DFT results

The (110) face of tetragonal TaNbRu2 in P4/mmm, No. 123 (d_slab = 10.7 Å) was studied in r²SCAN+rVV10 (remark: doubtful: it includes the strain energy of another functional's geometry), where its specific surface energy equals 2.83 J m-2.
The (110) face of cubic ZnTe in F-43m, No. 216 (d_slab = 19.3 Å) was studied in HSE06@PBE, where its theoretical band-gap energy equals 2.45 eV. Experimentally, bulk ZnTe (zinc blende, F-43m) has a band gap of 2.25 eV.
An aluminum dopant on a silicon site (site 1 of 2) in orthorhombic GeSi3O8 in Immm, No. 71 (sublattice concentration 1/9) was studied in DFT (PBEsol), where its energy of substitution equals 0.95 eV.
Within DFT (PBEsol), trigonal Ta2WNb3C3N3 in P31m, No. 157 is found to have an electronic DOS in a window of about ±0.4 eV centered on the Fermi energy of 0.353 states/eV per atom.
Ca3MgO4 in Pm-3m was studied in DFT (PBEsol), where its formation energy from the elements equals -2.92 eV per atom.
Within DFT (r2SCAN), a silver dopant on a palladium site in cubic PdSe2 (sublattice concentration 1/8) is found to have a length of lattice vector a of 6.275 angstrom, a mean dopant–neighbour distance over the 6 closest atoms of 2.761 angstrom and a ΔV_atom/V_atom of 1.835 %.
Within DFT (PBEsol), a nitrogen dopant on an oxygen site (next to 2 Ca and 2 Zn) in orthorhombic CaZn3O4 in Amm2, No. 38 (25% N-doped) is found to have a total spin moment per cell of 1 μB and a largest atomic spin magnetic moment of 0.575 μB.
A gallium dopant on a germanium site (site 1 of 3) in orthorhombic Ge3Si5 in Pmm2, No. 25 (sublattice concentration 1/12) was studied in DFT-LDA (remark: doubtful: it includes the strain energy of another functional's geometry), where its energy of substitution equals 0.45 eV.
triclinic CaGe2O5 was studied in mBJ, where its theoretical band-gap energy equals 4.71 eV.
The neutral vanadium vacancy in tetragonal V2H in I41/amd, No. 141 (24-atom cell, H-rich growth conditions) was studied in DFT (PBEsol), where its E_f equals 2.50 eV.
Within DFT (PBEsol), monoclinic Zr3NbMoWN6 in Cm, No. 8 is found to have a mean atomic volume of 11.2 A^3/atom.
Within DFT (PBE), the (100) face of tetragonal LiSc2Ga2 in P4/mbm, No. 127 (d_slab = 6.9 Å) is found to have an electronic DOS in a window of about ±0.2 eV centered on the Fermi energy of 1.213 states/eV per atom.
Within AM05, monoclinic YAl5N6 in C2/m, No. 12 (remark: doubtful: it includes the strain energy of another functional's geometry) is found to have a formation energy from the elements of -1.19 eV per atom.
A sulfur dopant on a selenium site in a sheet of Al2TeSe (sublattice concentration 1/12) was studied in hybrid DFT (HSE06) (remark: doubtful), where its electron affinity χ equals 3.45 eV.
Within hybrid DFT (HSE06), the (100) surface of NbP in I41md (5.0 Å film) is found to have a work function φ of 4.60 eV.
The (0001) surface of Zr3CN in R-3 (21.1 Å film) was studied in DFT (PBE), where its electronic DOS in a window of about ±0.2 eV centered on the Fermi energy equals 0.688 states/eV per atom.
Cs2AgInCl6 double perovskite was studied in DFT (PBEsol), where its refractive index difference ne − no equals 0.000.
Within DFT (PBE), a nitrogen dopant on an oxygen site (site 2 of 4) in monoclinic ZrSi3O8 in C2, No. 5 (sublattice concentration 1/16) (remark: doubtful: it includes the strain energy of another functional's geometry) is found to have an energy of substitution of 4.85 eV.
Within DFT (r2SCAN), the (100) face of monoclinic Sc3In2N5 in C2/m, No. 12 (d_slab = 4.6 Å) is found to have a specific surface energy of 2.57 J m-2.
Within hybrid DFT (HSE06), the (11-20) face of trigonal CdZn2SeTe2 in P3m1, No. 156 (d_slab = 4.3 Å) is found to have a theoretical lowest direct band-gap energy E_dir of 3.141 eV.
Within DFT (PBE), a lead dopant on a lithium site (site 1 of 2) in cubic NaAg3Li4S4 in P-43m, No. 215 (25% Pb-doped) is found to have a length of lattice vector a of 6.313 angstrom, a mean dopant–neighbour distance over the 4 closest atoms of 2.915 angstrom and a ΔV_atom/V_atom of 13.37 %.
A mercury dopant on a silver site in 3R-AgCrO2 (sublattice concentration 1/7) was studied in DFT (PBE) (remark: not the ground state), where its length of lattice vector a equals 3.005 angstrom, its lattice parameter c equals 19.13 angstrom, its mean dopant–neighbour distance over the 2 closest atoms equals 2.391 angstrom and its ΔV_atom/V_atom equals 1.361 %.
orthorhombic Mg2Ge2C2SeS in Fmm2, No. 42 was studied in BLYP (remark: doubtful: it includes the strain energy of another functional's geometry), where its formation energy from the elements equals -0.07 eV per atom.
Within PET-MAD-S 1.6 (machine-learned potential), tetragonal Al2PSb in P-4m2, No. 115 is found to have a mean atomic volume of 24.7 A^3/atom.
Within DFT (PBE), an antimony dopant on a selenium site (site 2 of 2) in a sheet of Al6Te2SSe3 (sublattice concentration 1/9) (remark: doubtful) is found to have a VBM depth below vacuum of 5.24 eV.
The neutral tungsten vacancy in trigonal WTaS3Se in P3m1, No. 156 (periodic cell with 24 atoms) was studied in r²SCAN+D3(BJ), where its mean radial shift ⟨Δr⟩ of the defect's first neighbours (negative if inward) equals 0.026 angstrom and its maximum atomic displacement in the host lattice equals 0.141 angstrom.
A carbon dopant on a nitrogen site in hexagonal TiWN2 in P-6m2, No. 187 (12.5% C-doped) was studied in DFT (PBEsol), where its length of lattice vector a equals 2.855 angstrom, its lattice parameter c equals 5.574 angstrom, its mean dopant–neighbour distance over the 6 closest atoms equals 2.156 angstrom and its ΔV_atom/V_atom equals 0.707 %.
Within DFT-LDA, Hf4Nb2CN5 in P-3m1 is found to have an electronic DOS in a window of about ±0.4 eV centered on the Fermi energy of 0.243 states/eV per atom.
Within PET-OMat-S (machine-learned potential), the (10-10) face of trigonal TiMoN2 in P-3m1, No. 164 (d_slab = 9.7 Å) is found to have a specific surface energy of 1.52 J m-2.
The (0001) face of hexagonal Pb3Sn in P63/mmc, No. 194 (d_slab = 5.6 Å) was studied in DFT (PBEsol), where its specific surface energy equals 0.30 J m-2.
monoclinic Bi2Sb2SeTe5 in Pm, No. 6 was studied in PET-OMat-S+D3(BJ) (machine-learned potential), where its Hill shear modulus equals 16.84 GPa, its Young's modulus E in the Hill approximation equals 43.15 GPa and its νH equals 0.281.
Within DFT (PBEsol), a neutral O vacancy (next to 2 Ti) in tetragonal PbTiO3 in P4mm (under +2% of biaxial strain in the (001) plane, 40-atom cell) is found to have a mean radial shift ⟨Δr⟩ of the defect's first neighbours (negative if inward) of 0.170 angstrom and a maximum atomic displacement in the host lattice of 0.174 angstrom.